{"formula": "amorphous Fe-Co-B (14 at.% Co and 10 at.% B, balance Fe)", "xc": "r2SCAN meta-GGA", "remark": "a learned potential made the glass; some cells are partly ordered", "harmonic heat capacity (100 K) [J/(g K)]": 0.234, "harmonic heat capacity (150 K) [J/(g K)]": 0.327, "harmonic heat capacity (200 K) [J/(g K)]": 0.379, "harmonic heat capacity (250 K) [J/(g K)]": 0.409, "harmonic heat capacity (300 K) [J/(g K)]": 0.428, "harmonic heat capacity (400 K) [J/(g K)]": 0.449}
{"formula": "amorphous Sb50Ge17Se33", "xc": "r2SCAN+rVV10", "remark": "a learned potential made the glass", "harmonic heat capacity (100 K) [J/(g K)]": 0.191, "harmonic heat capacity (150 K) [J/(g K)]": 0.219, "harmonic heat capacity (200 K) [J/(g K)]": 0.232, "harmonic heat capacity (250 K) [J/(g K)]": 0.238, "harmonic heat capacity (300 K) [J/(g K)]": 0.242, "harmonic heat capacity (400 K) [J/(g K)]": 0.246}
{"formula": "amorphous hafnium aluminum zirconium oxide (Hf0.76Al0.12Zr0.12O1.94)", "xc": "r2SCAN+rVV10", "remark": "a learned potential made the glass", "harmonic heat capacity (500 K) [J/(g K)]": 0.359, "harmonic heat capacity (600 K) [J/(g K)]": 0.372}
{"formula": "amorphous S-Ge-Te (36 at.% Ge and 14 at.% Te, balance S)", "xc": "r2SCAN+rVV10", "remark": "a learned potential made the glass", "harmonic heat capacity (100 K) [J/(g K)]": 0.237, "harmonic heat capacity (150 K) [J/(g K)]": 0.301, "harmonic heat capacity (200 K) [J/(g K)]": 0.339, "harmonic heat capacity (250 K) [J/(g K)]": 0.362, "harmonic heat capacity (300 K) [J/(g K)]": 0.376, "harmonic heat capacity (400 K) [J/(g K)]": 0.392}
{"formula": "amorphous indium silicon oxide (Si/(In+Si) = 0.25)", "xc": "r2SCAN+rVV10", "remark": "a learned potential made the glass", "harmonic heat capacity (500 K) [J/(g K)]": 0.481, "harmonic heat capacity (600 K) [J/(g K)]": 0.499}
{"formula": "amorphous titanium bismuth oxide (Bi/(Ti+Bi) = 0.39)", "xc": "r2SCAN+rVV10", "remark": "a learned potential made the glass", "harmonic heat capacity (100 K) [J/(g K)]": 0.169, "harmonic heat capacity (150 K) [J/(g K)]": 0.249, "harmonic heat capacity (200 K) [J/(g K)]": 0.310, "harmonic heat capacity (250 K) [J/(g K)]": 0.354, "harmonic heat capacity (300 K) [J/(g K)]": 0.387, "harmonic heat capacity (400 K) [J/(g K)]": 0.428}
{"formula": "amorphous Se-As-Te (39 at.% As and 9 at.% Te, balance Se)", "xc": "r2SCAN+rVV10", "remark": "a learned potential made the glass", "harmonic heat capacity (500 K) [J/(g K)]": 0.300, "harmonic heat capacity (600 K) [J/(g K)]": 0.301}
{"formula": "amorphous Al68Ba32 oxide", "xc": "r2SCAN+rVV10", "remark": "a learned potential made the glass", "harmonic heat capacity (100 K) [J/(g K)]": 0.210, "harmonic heat capacity (150 K) [J/(g K)]": 0.305, "harmonic heat capacity (200 K) [J/(g K)]": 0.382, "harmonic heat capacity (250 K) [J/(g K)]": 0.444, "harmonic heat capacity (300 K) [J/(g K)]": 0.493, "harmonic heat capacity (400 K) [J/(g K)]": 0.560}
{"formula": "amorphous titanium bismuth tantalum lanthanum oxide (Bi/(Ti+Bi+Ta+La) = 0.31, Ta/(Ti+Bi+Ta+La) = 0.24, La/(Ti+Bi+Ta+La) = 0.12)", "xc": "r2SCAN+rVV10", "remark": "a learned potential made the glass", "harmonic heat capacity (500 K) [J/(g K)]": 0.381, "harmonic heat capacity (600 K) [J/(g K)]": 0.393}
{"formula": "amorphous IGTO (Sn:In:Ga = 52:26:22)", "xc": "r2SCAN+rVV10", "remark": "a learned potential made the glass", "harmonic heat capacity (100 K) [J/(g K)]": 0.164, "harmonic heat capacity (150 K) [J/(g K)]": 0.243, "harmonic heat capacity (200 K) [J/(g K)]": 0.306, "harmonic heat capacity (250 K) [J/(g K)]": 0.352, "harmonic heat capacity (300 K) [J/(g K)]": 0.387, "harmonic heat capacity (400 K) [J/(g K)]": 0.430}
{"formula": "amorphous Si55Ge45 oxide", "xc": "r2SCAN+rVV10", "remark": "a learned potential made the glass; the cells have voids", "harmonic heat capacity (100 K) [J/(g K)]": 0.240, "harmonic heat capacity (150 K) [J/(g K)]": 0.358, "harmonic heat capacity (200 K) [J/(g K)]": 0.453, "harmonic heat capacity (250 K) [J/(g K)]": 0.532, "harmonic heat capacity (300 K) [J/(g K)]": 0.597, "harmonic heat capacity (400 K) [J/(g K)]": 0.694}
{"formula": "amorphous Sb19Ge8S55Te18", "xc": "r2SCAN+rVV10", "remark": "a learned potential made the glass", "harmonic heat capacity (500 K) [J/(g K)]": 0.348, "harmonic heat capacity (600 K) [J/(g K)]": 0.351}
{"formula": "amorphous Zr67N33", "xc": "r2SCAN meta-GGA", "remark": "a learned potential made the glass; some cells are partly ordered", "harmonic heat capacity (100 K) [J/(g K)]": 0.176, "harmonic heat capacity (150 K) [J/(g K)]": 0.241, "harmonic heat capacity (200 K) [J/(g K)]": 0.282, "harmonic heat capacity (250 K) [J/(g K)]": 0.309, "harmonic heat capacity (300 K) [J/(g K)]": 0.326, "harmonic heat capacity (400 K) [J/(g K)]": 0.347}
{"formula": "amorphous Te-Se-As (46 at.% Se and 5 at.% As, balance Te)", "xc": "r2SCAN+rVV10", "remark": "a learned potential made the glass", "harmonic heat capacity (100 K) [J/(g K)]": 0.194, "harmonic heat capacity (150 K) [J/(g K)]": 0.217, "harmonic heat capacity (200 K) [J/(g K)]": 0.228, "harmonic heat capacity (250 K) [J/(g K)]": 0.233, "harmonic heat capacity (300 K) [J/(g K)]": 0.236, "harmonic heat capacity (400 K) [J/(g K)]": 0.239}
{"formula": "amorphous Se-Ge-Sb (26 at.% Ge and 17 at.% Sb, balance Se)", "xc": "r2SCAN+rVV10", "remark": "a learned potential made the glass", "harmonic heat capacity (100 K) [J/(g K)]": 0.213, "harmonic heat capacity (150 K) [J/(g K)]": 0.250, "harmonic heat capacity (200 K) [J/(g K)]": 0.267, "harmonic heat capacity (250 K) [J/(g K)]": 0.276, "harmonic heat capacity (300 K) [J/(g K)]": 0.282, "harmonic heat capacity (400 K) [J/(g K)]": 0.287}
{"formula": "amorphous S-Sb-Ge (24 at.% Sb and 18 at.% Ge, balance S)", "xc": "r2SCAN+rVV10", "remark": "a learned potential made the glass", "harmonic heat capacity (100 K) [J/(g K)]": 0.238, "harmonic heat capacity (150 K) [J/(g K)]": 0.301, "harmonic heat capacity (200 K) [J/(g K)]": 0.338, "harmonic heat capacity (250 K) [J/(g K)]": 0.360, "harmonic heat capacity (300 K) [J/(g K)]": 0.374, "harmonic heat capacity (400 K) [J/(g K)]": 0.388}
{"formula": "amorphous Al55Ca26Si19 oxide", "xc": "r2SCAN+rVV10", "remark": "a learned potential made the glass", "harmonic heat capacity (500 K) [J/(g K)]": 0.953, "harmonic heat capacity (600 K) [J/(g K)]": 1.00}
{"formula": "amorphous AlSiON (29.4 at.% Al, 12.6 at.% Si, 35.4 at.% O and 22.6 at.% N)", "xc": "r2SCAN+rVV10", "remark": "a learned potential made the glass", "harmonic heat capacity (100 K) [J/(g K)]": 0.202, "harmonic heat capacity (150 K) [J/(g K)]": 0.370, "harmonic heat capacity (200 K) [J/(g K)]": 0.521, "harmonic heat capacity (250 K) [J/(g K)]": 0.649, "harmonic heat capacity (300 K) [J/(g K)]": 0.753, "harmonic heat capacity (400 K) [J/(g K)]": 0.902}
{"formula": "amorphous germanium tantalum zirconium tellurium oxide (Ta/(Ge+Ta+Zr+Te) = 0.31, Zr/(Ge+Ta+Zr+Te) = 0.05, Te/(Ge+Ta+Zr+Te) = 0.05)", "xc": "r2SCAN+rVV10", "remark": "a learned potential made the glass", "harmonic heat capacity (100 K) [J/(g K)]": 0.169, "harmonic heat capacity (150 K) [J/(g K)]": 0.247, "harmonic heat capacity (200 K) [J/(g K)]": 0.308, "harmonic heat capacity (250 K) [J/(g K)]": 0.355, "harmonic heat capacity (300 K) [J/(g K)]": 0.391, "harmonic heat capacity (400 K) [J/(g K)]": 0.441}
{"formula": "amorphous Fe-B-Zr (16 at.% B and 8 at.% Zr, balance Fe)", "xc": "r2SCAN meta-GGA", "remark": "a learned potential made the glass", "harmonic heat capacity (500 K) [J/(g K)]": 0.459, "harmonic heat capacity (600 K) [J/(g K)]": 0.467}
{"formula": "amorphous tin gallium zinc oxide (Ga/(Sn+Ga+Zn) = 0.45, Zn/(Sn+Ga+Zn) = 0.08)", "xc": "r2SCAN+rVV10", "remark": "a learned potential made the glass", "harmonic heat capacity (100 K) [J/(g K)]": 0.174, "harmonic heat capacity (150 K) [J/(g K)]": 0.262, "harmonic heat capacity (200 K) [J/(g K)]": 0.331, "harmonic heat capacity (250 K) [J/(g K)]": 0.383, "harmonic heat capacity (300 K) [J/(g K)]": 0.422, "harmonic heat capacity (400 K) [J/(g K)]": 0.471}
{"formula": "amorphous tantalum hafnium oxide (Ta0.8Hf0.2O2.4)", "xc": "r2SCAN+rVV10", "remark": "a learned potential made the glass", "harmonic heat capacity (100 K) [J/(g K)]": 0.126, "harmonic heat capacity (150 K) [J/(g K)]": 0.183, "harmonic heat capacity (200 K) [J/(g K)]": 0.227, "harmonic heat capacity (250 K) [J/(g K)]": 0.261, "harmonic heat capacity (300 K) [J/(g K)]": 0.287, "harmonic heat capacity (400 K) [J/(g K)]": 0.321}
{"formula": "amorphous SiC0.641N0.923 (mass density 3.017 g cm⁻³)", "xc": "r2SCAN+rVV10", "remark": "a learned potential made the glass", "harmonic heat capacity (500 K) [J/(g K)]": 0.998, "harmonic heat capacity (600 K) [J/(g K)]": 1.07}
{"formula": "amorphous Fe-B-Cu (29 at.% B and 10 at.% Cu, balance Fe)", "xc": "r2SCAN meta-GGA", "remark": "a learned potential made the glass", "harmonic heat capacity (100 K) [J/(g K)]": 0.229, "harmonic heat capacity (150 K) [J/(g K)]": 0.332, "harmonic heat capacity (200 K) [J/(g K)]": 0.399, "harmonic heat capacity (250 K) [J/(g K)]": 0.443, "harmonic heat capacity (300 K) [J/(g K)]": 0.473, "harmonic heat capacity (400 K) [J/(g K)]": 0.509}
{"formula": "amorphous hafnium aluminum zirconium oxide (Al/(Hf+Al+Zr) = 0.36, Zr/(Hf+Al+Zr) = 0.13)", "xc": "r2SCAN+rVV10", "remark": "a learned potential made the glass", "harmonic heat capacity (500 K) [J/(g K)]": 0.433, "harmonic heat capacity (600 K) [J/(g K)]": 0.451}
{"formula": "amorphous Hf75Sr19Al6 oxynitride with 28% N", "xc": "r2SCAN+rVV10", "remark": "a learned potential made the glass", "harmonic heat capacity (500 K) [J/(g K)]": 0.326, "harmonic heat capacity (600 K) [J/(g K)]": 0.336}
{"formula": "amorphous Si83Sr17 oxynitride with 67% N", "xc": "r2SCAN+rVV10", "remark": "a learned potential made the glass", "harmonic heat capacity (500 K) [J/(g K)]": 0.804, "harmonic heat capacity (600 K) [J/(g K)]": 0.857}
{"formula": "amorphous Fe-Co-P (19 at.% Co and 15 at.% P, balance Fe)", "xc": "r2SCAN meta-GGA", "remark": "a learned potential made the glass", "harmonic heat capacity (100 K) [J/(g K)]": 0.248, "harmonic heat capacity (150 K) [J/(g K)]": 0.339, "harmonic heat capacity (200 K) [J/(g K)]": 0.387, "harmonic heat capacity (250 K) [J/(g K)]": 0.414, "harmonic heat capacity (300 K) [J/(g K)]": 0.431, "harmonic heat capacity (400 K) [J/(g K)]": 0.448}
{"formula": "amorphous zirconium lanthanum silicon titanium oxide (La/(Zr+La+Si+Ti) = 0.26, Si/(Zr+La+Si+Ti) = 0.26, Ti/(Zr+La+Si+Ti) = 0.12)", "xc": "r2SCAN+rVV10", "remark": "a learned potential made the glass", "harmonic heat capacity (100 K) [J/(g K)]": 0.191, "harmonic heat capacity (150 K) [J/(g K)]": 0.289, "harmonic heat capacity (200 K) [J/(g K)]": 0.364, "harmonic heat capacity (250 K) [J/(g K)]": 0.421, "harmonic heat capacity (300 K) [J/(g K)]": 0.464, "harmonic heat capacity (400 K) [J/(g K)]": 0.522}
{"formula": "amorphous Fe-B-Y (32 at.% B and 8 at.% Y, balance Fe)", "xc": "r2SCAN meta-GGA", "remark": "a learned potential made the glass", "harmonic heat capacity (500 K) [J/(g K)]": 0.524, "harmonic heat capacity (600 K) [J/(g K)]": 0.536}
{"formula": "amorphous SiBCaON (25 at.% Si, 10.2 at.% B, 2.7 at.% Ca, 50.3 at.% O and 11.8 at.% N)", "xc": "r2SCAN+rVV10", "remark": "a learned potential made the glass", "harmonic heat capacity (500 K) [J/(g K)]": 1.01, "harmonic heat capacity (600 K) [J/(g K)]": 1.08}
{"formula": "amorphous silicon zirconium titanium oxide (Si0.55Zr0.25Ti0.2O2)", "xc": "r2SCAN+rVV10", "remark": "a learned potential made the glass", "harmonic heat capacity (500 K) [J/(g K)]": 0.774, "harmonic heat capacity (600 K) [J/(g K)]": 0.816}